Mn₃GaN (Pm3̄m, cubic)
functional: DFT-r2SCAN
DOS at the Fermi level: 0.52 per eV per atom

Ba₄Fe₃O₁₀ (I4/mmm, tetragonal)
functional: r2SCAN+U
DOS at the Fermi level: 0.12 per eV per atom

ordered Ta₀.₅Nb₀.₅VNi (Amm2, orthorhombic)
functional: DFT-r2SCAN
DOS at the Fermi level: 0.85 per eV per atom

AgAuZn₃ (Cmcm, orthorhombic)
functional: DFT-r2SCAN
DOS at the Fermi level: 0.26 per eV per atom

ScMg2Ag6 (C2/c)
functional: DFT-r2SCAN
DOS at the Fermi level: 0.40 per eV per atom

Sr₃Ir₂Ge₂ (Pbcm, orthorhombic)
functional: DFT-r2SCAN
DOS at the Fermi level: 0.41 per eV per atom

ScHf4Rh5 (P4/mmm)
functional: DFT-r2SCAN
DOS at the Fermi level: 0.83 per eV per atom

Co5Pd (C2/m)
functional: DFT-r2SCAN
DOS at the Fermi level: 0.78 per eV per atom

Ca₈Ag₂Sn (C2/m, monoclinic)
functional: DFT-r2SCAN
DOS at the Fermi level: 0.57 per eV per atom

MgIr₃B₂ (P6/mmm, hexagonal)
functional: DFT-r2SCAN
DOS at the Fermi level: 0.17 per eV per atom

YHfPt4Ga2 (P-6m2)
functional: DFT-r2SCAN
DOS at the Fermi level: 0.43 per eV per atom

CrCoAl₅ (P4/mmm, tetragonal)
functional: DFT-r2SCAN
DOS at the Fermi level: 0.34 per eV per atom

Mg3Pd4In (I4/mmm)
functional: DFT-r2SCAN
DOS at the Fermi level: 0.38 per eV per atom

ZrPt2Zn (Pmmn)
functional: DFT-r2SCAN
DOS at the Fermi level: 0.34 per eV per atom

Cu₂AuAl (Pmmn, orthorhombic)
functional: DFT-r2SCAN
DOS at the Fermi level: 0.27 per eV per atom

La₂ZnAl (Pmm2, orthorhombic)
functional: DFT-r2SCAN
DOS at the Fermi level: 0.76 per eV per atom